First-principles data

Formula & Symmetry & System & Functional & Result \\
\hline
Pt6STe5 & Cm & +5.4% shear strain between [100] and [010] & GGA-PBEsol & density of states within about 0.4 eV of the Fermi level 0.464 states/eV per atom; energy relative to the unstrained cell 6.281 meV/atom; shear stress 1.746 GPa \\
ZrTi9Ge6 & Amm2 & at 9 GPa & GGA-PBE & density of states within about 0.4 eV of the Fermi level 0.702 states/eV per atom \\